We ran r2SCAN-D4/SMD//B3LYP-D4 on the breaking of the silicon-silicon bond in Si(OH)3-SiH3 (a molecular model of silicon) by the NH2O⁻ ion in water (with 3 extra explicit water molecules and 1 M etchant, via an associative route) (remark: this method missed its lab check; B3LYP-D4 and ωB97M-V disagree, so the saddle may be misplaced) and found that its Gibbs energy barrier at 25 °C (largest rise from the reactants or any minimum reached first) is 54.7 kJ/mol and its log10 of the Eyring rate per bond in s⁻¹ (25 °C, 1 mol/L of etchant) is 3.2.
When the aqueous etching reaction in which HF acts with ethanoic acid to split the Si–N bond of SiF3-N(SiH3)2 (a model cluster for Si3N4) (extra explicit H2O: 3, etchant: 1 mol/L, preassociated, mechanism: associative) is calculated with LC-ωPBE-D3(BJ)/SMD//B3LYP-D4 (remark: this method missed its lab check; ωB97M-V's Si-N barriers are far below those from measured etch rates), the Gibbs energy barrier at 25 °C (largest rise from the reactants or any minimum reached first, even off the path) is 35.6 kJ/mol and the log10 of the Eyring rate per bond in s⁻¹ (25 °C, 1 mol/L of preassociated etchant) is 6.6.
When the aqueous cleavage of the Si-O bond of SiF-O at a corner of the cage Si4O6, whose other corners bear H (a cluster model of SiO2) by F⁻ (3 further explicit waters, etchant at 1 mol/L, an alternative to the lowest path found, associative path) is calculated with r2SCAN-D4/SMD//B3LYP-D4 (remark: this method missed its lab check), the Gibbs energy barrier at 25 °C (largest rise from the reactants or any minimum reached first) is 40.6 kJ/mol.
We ran LC-ωPBE-D3(BJ)/SMD//B3LYP-D4 on Sn–O hydrolysis (cluster: Sn(OH)3-OSn(OH)3, model for: SnO2, reagent and solvent: water) (extra explicit H2O: 2, medium: pure water, reaction: hydrolysis) (remark: this method missed its lab check; rough, as its top isn't a saddle; the metal has fewer neighbors than in many solids, so may react far more easily than its film; the metal may hold too few waters; ωB97M-V's barriers on metals are below measured ones; forms with a further bridge, which can be much lower, were left out) and found that its Gibbs energy barrier at 25 °C (largest rise from the reactants or any minimum reached first) is 40.8 kJ/mol and its log10 of the Eyring rate per bond in s⁻¹ (25 °C, in pure water) is 5.6.